Computed values

Calculations on Fe substituting for V in TiVPt6 (space group P4/mmm) (1 in 4) with PBEsol yield a density of states N(E) averaged over approximately E_F ± 0.4 eV of 0.899 states/eV per atom, a spin polarization near E_F of 22.61 %, a net magnetic moment of the simulation cell (spin only) of 7.881 Bohr magnetons and a highest spin magnetic moment among all atomic sites of 3.334 Bohr magnetons.
Calculations on SmAgPb (space group P63mc) with PBEsol yield a magnetic moment per atom of 1.91 μB/atom.
With HSE06, we obtain for MgGa3 (space group Pm-3m, #221) a calculated bandgap of 0.00 eV.
Calculations on Mo substituting for W in Rb3NaW2O8 (space group P-3m1) (1 in 6) with HSE06 yield a ΔE_sub of 0.59 eV.
Calculations on the (101) surface of BaMgAu (space group P4/nmm) (11.9 Å film) with LDA (remark: doubtful: it includes the strain energy of another functional's geometry) yield a surface energy γ of 0.72 J/m2.
With PBEsol, we obtain for germanium replacing gallium in AgCd2GaSe4 (space group Pm, #6) (1 in 4) a calculated largest energy gap near the Fermi level of 0.459 eV and a calculated ε(lowest unoccupied) − ε(highest occupied) of 0.000 eV. In the lab, undoped AgCd2GaSe4 (phase not stated) shows a band gap of 1.74 eV (77 K, approximate value).
Calculations on In3AlAs3Sb (space group Pm) with optB88-vdW yield a calculated ε(lowest unoccupied) − ε(highest occupied) of 0.000 eV.
With PBEsol, we obtain for a (10-10)-oriented surface of In2Sn7 (space group P-31m, #162) (19.7 Å film) a vacuum work function of 4.00 eV.